DFT results

Crystal & Symmetry & System & Theory & Remark & Result & expt. \\
\hline
interstitial Ru in amorphous GeSe$_2$ & - & mean over cells' lowest sites & HSE06 on r2SCAN geometries & not checked against measurements; a learned potential made the glass; the guest binds to a flaw of the glass in some cells; charge or spin leaves the guest in some cells; inside a band & (+2/+3) level relative to the valence band maximum -0.53 eV & - \\
anatase TiO$_2$ & - & $\mathrm{N_{O}}$, charge 0, spin 1/2, about C2v symmetry, nucleus: N with 3 Ti at 1.98 to 2.07 Å, part of the defect and with the most spin & HSE & this charge is never the stable one & a$_{iso}$(¹⁴N) 19.5 MHz; dipolar hyperfine coupling T of ¹⁴N (A∥ = A$_{iso}$ + 2T) 35.9 MHz; ¹⁴N NQCC 5.87 MHz; quadrupolar asymmetry parameter η$_Q$ 0.04; ∫(ρ↑ − ρ↓) dV over the atom's Voronoi cell 0.840 electrons; spin-up minus spin-down s occupation in the atom's PAW sphere 0.017 electrons & - \\
Ni$_2$Si & Pnma & (111) facet, outer planes as cut: Si/Ni/Ni/Ni at depths of 0.0/0.6/0.7/0.9 Å, axes: 5.0 × 3.7 × 7.0 Å & RPBE//rev-vdW-DF2 & not checked against measurements & vacuum work function 4.72 eV & Ni2Si (Pnma): work function = 4.9 eV \\
the reaction HCOOH* → COOH* + H* on Ru(10-15) & - & - & harmonic transition-state theory on RPBE//rev-vdW-DF2 & the saddle is mainly another motion than the bond's breaking & base-10 logarithm of the forward reaction rate constant in s⁻¹ at 200 °C 12.0; base-10 logarithm of the forward reaction rate constant in s⁻¹ at 300 °C 12.2; base-10 logarithm of the forward reaction rate constant in s⁻¹ at 400 °C 12.4; log10 k$_b$ (s⁻¹ per site, unit coverages) at 300 °C 5.1; base-10 logarithm of the reactive sticking coefficient at 300 °C -0.8 & - \\
reaction Mo(CH3C(CH2)(CH3)N)* → Mo* + CH3C(CH2)(CH3)N* on Si-terminated tetragonal MoSi2(112) & - & - & RPBE//rev-vdW-DF2 & no saddle, and the path may rise further & E$_a$ along the proposed path (from the adsorbed reactant) 1.30 eV & - \\
trigonal YOF & - & $\mathrm{Hf_{Y}}$ & DD-RSH-CAM & a charge may not be stable; this method missed its lab check on levels & full width at half maximum of the emission band at 300 K for hole capture at charge 0 0.74 eV & - \\
vacant O site near the boundary between non-crystalline SiO$_2$ and non-crystalline InGaZnO$_4$ (model 2) & - & 5.4 Å into the amorphous SiO2 from interface 1, total charge 0, reaction: Si-Si + H2S → Si-SH + H-Si & RPBE + transition-state theory with a kT/h prefactor & one path at one site in one model; an end point may not be fully relaxed; more than one step, with one saddle converged; not checked against measurements & log10(k$_{reverse}$ [s⁻¹]) at 125 °C, incl. ZPE -8.3; log10(k$_{reverse}$ [s⁻¹]) at 400 °C, incl. ZPE 0.6 & - \\
intergranular diffusion of Ni_i along the (111)[1-10] symmetric tilt CSL boundary (Σ = 3) in the CsCl-type phase of NiAl & - & - & GGA-PBEsol & not checked against measurements & activation energy for migration along [1-10] 1.94 eV; activation energy for migration along [11-2] 1.94 eV; lowest-direction migration energy relative to bulk 1.74 eV; migration barrier in the easiest direction minus the bulk's, plus the segregation energy -1.79 eV & - \\
amorphous mixed oxide of indium, gallium and zinc in the atomic proportions 4:2:3 & - & O atom (bonded to 3 In; 2.45 Å from the defect) at an O vacancy holding two H (charge 0; as two H on metals; the missing O was bonded to 2 In and 2 Ga; nearest metals Ga at 1.7 Å, Ga at 2.2 Å, In at 2.4 Å, In at 2.4 Å and Zn at 3.6 Å) & LAK on r2SCAN geometries & such values missed their lab check; a learned potential made the glass & ¹⁷O quadrupole coupling C_Q (eQV_zz/h) 5.45 MHz & - \\
interstitial H in amorphous In-Zn oxide (In:Zn = 5:1) & - & charge +1, as a hydroxyl whose O is bonded to In at 2.16 Å, In at 2.17 Å, with the next O 1.64 Å from H & r²SCAN & a learned potential made the glass; this method's wavenumbers just missed their lab check & ν_O-H (harmonic) 3006 1/cm; r(O–H) 1.001 Å; Bader charge of H 0.62 e & - \\
adsorbate-free Cu(100) & - & etch step Cl2(g) → 2 Cl (each on 4 Cu) (Cl2 breaking its Cl-Cl bond), 1.01 nm² cell & rev-vdW-DF2//r2SCAN+rVV10 & not checked against measurements & ΔE$_{rxn}$ (separated reactants → product) -4.27 eV & - \\
two-atom system of uncharged F and Mn in free space & - & lowest electronic state found, classical scattering by the repulsive part of the potential, by centre-of-mass energy & scalar-relativistic r2SCAN & not checked against measurements & σ$_m$ at 100 eV 2.19 Å²; σ$_m$ at 300 eV 1.24 Å²; σ$_m$ at 1000 eV 0.619 Å²; σ$_m$ at 3000 eV 0.271 Å² & - \\
SiOCH model surface of methylated a-SiO$_2$ (2.8 Si-CH$_3$/nm², 1.4 OH/nm²) & - & inhibitor layer of (tert-butyl)(dimethylamino)dimethylsilane (bound by SiMe2(tBu)(NMe2) + H* → SiC6H15* + C2H7N), 1.45 nm² cell & r2SCAN+rVV10 & this method missed its lab check on layers' densities and losses; one more molecule would fit; one patch of a glass that a learned potential made; the slab may have a lower form & reaction energy per added molecule from 0 to 0.7 per nm² -1.10 eV; reaction energy per added molecule from 0.7 to 1.4 per nm² -0.34 eV & - \\
layered hexagonal (held flat) GaN with Lu on 25% of the cation sites & - & stress-free, one quasi-random Ga36Lu12N48 cell & r2SCAN+rVV10 & not checked against measurements & a-axis lattice parameter 3.456 Å; unit-cell dimension along the c axis 4.679 Å & - \\
electron-impact ion-pair formation of W⁺ and I⁻ from gas-phase WI & - & - & PBE0-D3(BJ)//ωB97X-D3(BJ) & not checked against measurements; includes a large, rough spin-orbit shift & thermodynamic threshold (T = 0 K) 7.75 eV & - \\
the gas-phase reaction AlH3(PH3) → AlH3 + PH3 & - & - & a collision-limit estimate on ωB97M-V//PBE0-D3(BJ) & not checked against measurements & upper limit of log10 k∞ (k∞ in s⁻¹) at 200 °C 10.3; upper limit of log10 k∞ (k∞ in s⁻¹) at 300 °C 11.3; upper limit of log10 k∞ (k∞ in s⁻¹) at 400 °C 12.0 & - \\